Simulation summary

α-cristobalite SiO2(101) with 4.9 single silanols per nm², band of the C-C stretch of CH bonded to two C and Hf (mixed with the bend of CH bonded to two C and Hf; the higher in wavenumber of 2 such; 4 modes per cell) at the reacting site after the step O-Hf(C5H5)2Cl* + H2O → O-Hf(C5H5)2(OH)* + HCl (earlier: HfCp2Cl2 binds at O-H and loses Cl as HCl), 1.6 nm² cell
functional: r2SCAN+rVV10
remark: such values missed their lab check in r2SCAN+rVV10; the product may have lower forms
lowest harmonic frequency in the band: 1393 cm⁻¹
highest harmonic frequency in the band: 1397 cm⁻¹